DFT results

Task: estimate the rev-vdW-DF2 result for an ordered monolayer of the phosphonic acid C6H7O3P (R-PO(OH)2 → RPO3H* + ½ H2, R = phenyl) on bare Pt(111) (remark: this kind of calculation missed its lab check; at one density or more, includes a rearrangement of the surface).
Answer: energetically most favorable coverage on a per-molecule basis (out of 3.75, 4.28 and 5) 3.75 molecules/nm²

Task: estimate the rev-vdW-DF2 result for an ordered monolayer of the carboxylic acid C9H18O2 (R-COOH → RCOO* + H*, R = octyl, H* on a surface anion) on uncoated GaN(10-10) substrate (remark: this kind of calculation missed its lab check).
Answer: energetically most favorable coverage on a per-molecule basis (out of 2.43, 3.04 and 4.06) 3.04 molecules/nm²

Q: What does BEEF-vdW on rev-vdW-DF2 geometries give for an ordered monolayer of the thiol C6H6S (R-SH → RS* + ½ H2, R = phenyl) on unmodified iridium (111) (remark: this kind of calculation missed its lab check)?
A: The energetically most favorable coverage on a per-molecule basis (out of 3.93, 4.49 and 5.24) is 3.93 molecules/nm².

Task: estimate the r2SCAN+rVV10 on rev-vdW-DF2 geometries result for an ordered monolayer of the phosphonic acid C12H27O3P (R-PO(OH)2 → RPO3H* + ½ H2, R = dodecyl) on bare CoSi2(111), ending in a Si-Co-Si trilayer (remark: this kind of calculation missed its lab check; at one density or more, a proton has passed between the heads, so the equation gives their average form; at one density or more, includes a rearrangement of the surface).
Answer: grafting density σ with the lower energy per molecule (tested at 3.28 and 4.1) 4.10 molecules/nm²

Task: estimate the optB88-vdW on rev-vdW-DF2 geometries result for an ordered monolayer of the phosphonic acid C11H23O3P (R-PO(OH)2 → RPO3H* + ½ H2, R = undec-10-enyl) on uncoated RuAl(110) substrate (remark: this kind of calculation missed its lab check; r2SCAN+rVV10's magnetism here may be an artefact).
Answer: grafting density σ with the lower energy per molecule (tested at 3.19 and 3.99) 3.19 molecules/nm²

Q: What does r2SCAN+rVV10 on rev-vdW-DF2 geometries give for an ordered monolayer of the alcohol C18H38O (R-OH → RO* + ½ H2, R = octadecyl) on unmodified aluminum (111) (remark: this kind of calculation missed its lab check)?
A: The energetically most favorable coverage on a per-molecule basis (out of 3.63, 4.15 and 4.84) is 3.63 molecules/nm².

Task: estimate the BEEF-vdW on rev-vdW-DF2 geometries result for an ordered monolayer of the thiol C6H6S (R-SH → RS* + H*, R = phenyl, H* on a surface anion) on bare RuO2(110) (remark: this kind of calculation missed its lab check; r2SCAN+rVV10's magnetism here may be an artefact; at one density or more, without spin, though the layer may be magnetic).
Answer: energetically most favorable coverage on a per-molecule basis (out of 2.55, 3.4 and 5.1) 2.55 molecules/nm²

Task: estimate the optB88-vdW on rev-vdW-DF2 geometries result for an ordered monolayer of the thiol C12H10S (R-SH → RS* + H*, R = biphenyl-4-yl, H* on a surface anion) on bare wurtzite ZnO(10-10) (remark: this kind of calculation missed its lab check).
Answer: energetically most favorable coverage on a per-molecule basis (out of 2.39, 2.98 and 3.98) 2.98 molecules/nm²

Task: estimate the BEEF-vdW on rev-vdW-DF2 geometries result for an ordered monolayer of the alcohol C10H5F17O (R-OH → RO* + ½ H2, R = 1H,1H,2H,2H-perfluorodecyl) on unmodified gold (111) (remark: this kind of calculation missed its lab check; without the herringbone reconstruction).
Answer: energetically most favorable coverage on a per-molecule basis (out of 2.29, 2.75 and 3.43) 3.43 molecules/nm²

Q: What does optB88-vdW on rev-vdW-DF2 geometries give for an ordered monolayer of the sulfonic acid C8H18O3S (R-SO3H → RSO3* + ½ H2, R = octyl) on uncoated TiN(100) substrate (remark: this kind of calculation missed its lab check)?
A: The energetically most favorable coverage on a per-molecule basis (out of 3.2, 3.74 and 4.48) is 3.20 molecules/nm².

Q: What does BEEF-vdW on rev-vdW-DF2 geometries give for an ordered monolayer of the carboxylic acid C12H24O2 (R-COOH → RCOO* + ½ H2, R = undecyl) on unmodified tungsten (110) (remark: this kind of calculation missed its lab check; at one density or more, a carboxylate has bent over, and binds through its carbon too)?
A: The energetically most favorable coverage on a per-molecule basis (out of 3.54, 4.04 and 4.72) is 3.54 molecules/nm².

Q: What does BEEF-vdW on rev-vdW-DF2 geometries give for an ordered monolayer of the thiol C11H24OS (R-SH → RS* + H*, R = 11-hydroxyundecyl, H* on a surface anion) on clean rutile TiO2(110) slab (remark: this kind of calculation missed its lab check; sensitive to the slab's thickness; at one density or more, not every molecule is bonded to the surface; at one density or more, protons moved, so the layer isn't quite the equation's product)?
A: The energetically most favorable coverage on a per-molecule basis (out of 2.61, 3.49 and 5.23) is 2.61 molecules/nm².

Q: What does rev-vdW-DF2 give for an ordered monolayer of the thiol C11H25NS (R-SH → RS* + ½ H2, R = 11-aminoundecyl) on unmodified rhodium (111) (remark: this kind of calculation missed its lab check)?
A: The energetically most favorable coverage on a per-molecule basis (out of 4.02, 4.6 and 5.36) is 4.02 molecules/nm².

Task: estimate the r2SCAN+rVV10 on rev-vdW-DF2 geometries result for an ordered monolayer of the thiol C7H8S (R-SH → RS* + H*, R = benzyl, H* on a surface anion) on clean (001) surface of monoclinic WO3 (remark: this kind of calculation missed its lab check; at one density or more, protons moved, so the layer isn't quite the equation's product).
Answer: grafting density σ with the lower energy per molecule (tested at 1.84 and 3.69) 3.69 molecules/nm²

Q: What does r2SCAN+rVV10 on rev-vdW-DF2 geometries give for an ordered monolayer of the phosphonic acid C10H6F17O3P (R-PO(OH)2 → RPO3H* + ½ H2, R = 1H,1H,2H,2H-perfluorodecyl) on uncoated NiAl(110) substrate (remark: this kind of calculation missed its lab check)?
A: The energetically most favorable coverage on a per-molecule basis (out of 2.47, 2.89 and 3.46) is 2.89 molecules/nm².

Task: estimate the rev-vdW-DF2 result for an ordered monolayer of the carboxylic acid C7H6O2 (R-COOH → RCOO* + ½ H2, R = phenyl) on unmodified niobium (110) (remark: this kind of calculation missed its lab check; at one density or more, a carboxylate has bent over, and binds through its carbon too).
Answer: energetically most favorable coverage on a per-molecule basis (out of 3.72, 4.34 and 5.21) 3.72 molecules/nm²

Task: estimate the r2SCAN+rVV10 on rev-vdW-DF2 geometries result for an ordered monolayer of the carboxylic acid C7HF5O2 (R-COOH → RCOO* + H*, R = pentafluorophenyl, H* on a surface anion) on clean (-111) surface of monoclinic HfO2 (remark: this kind of calculation missed its lab check).
Answer: grafting density σ with the lower energy per molecule (tested at 2.29 and 3.44) 2.29 molecules/nm²

Q: What does rev-vdW-DF2 give for an ordered monolayer of the phosphonic acid C18H39O3P (R-PO(OH)2 → RPO3H* + H*, R = octadecyl, H* on a surface anion) on bare tetragonal SrTiO3(001), SrO-ended (remark: this kind of calculation missed its lab check; at one density or more, protons moved, so the layer isn't quite the equation's product; at one density or more, includes a rearrangement of the surface)?
A: The energetically most favorable coverage on a per-molecule basis (out of 2.2, 3.3 and 4.95) is 2.20 molecules/nm².

Task: estimate the r2SCAN+rVV10 on rev-vdW-DF2 geometries result for an ordered monolayer of the amine C6H7N (R-NH2 → RNH2*, R = phenyl) on unmodified titanium (0001) (remark: this kind of calculation missed its lab check; r2SCAN+rVV10's magnetism here may be an artefact; at one density or more, not every molecule is bonded to the surface; at one density or more, a ring has leant over, and binds through its carbons; at one density or more, without spin, though the layer may be magnetic).
Answer: energetically most favorable coverage on a per-molecule basis (out of 3.37, 3.85 and 4.49) 3.37 molecules/nm²